First-principles data

4H-SiC [#186], titanium-for-silicon substitution adjacent to a chlorine-for-carbon substitution (Ti_Si–Cl_C), 4H polytype, charge +1, spin 1, on the quasi-cubic site of C and the quasi-cubic site of Si, about Cs symmetry, nucleus: Si with 4 C at 1.89 to 1.90 Å and 1 Si at 2.62 Å, 5.75 Å from the atom with the most spin, mean of 2 alike by HSE06 (remark: the ground state is unsure) -> net unpaired spin inside the atomic Voronoi polyhedron 0.064 electrons, s contribution to the site's PAW-sphere spin magnetisation 0.002 electrons, atomic p spin population ρ_p (PAW sphere) 0.003 electrons, integrated d spin density inside the atomic PAW sphere 0.017 electrons
monoclinic HfO2 [P21/c], Lu on Hf's site next to Ta on Hf's site, charge +1, spin 1/2, about C1 symmetry, nucleus: Lu with 7 O at 2.15 to 2.33 Å, part of the defect, 2.33 Å from the atom with the most spin by DD-PBE0 on HSE06 geometries -> net unpaired spin inside the atomic Voronoi polyhedron -0.003 electrons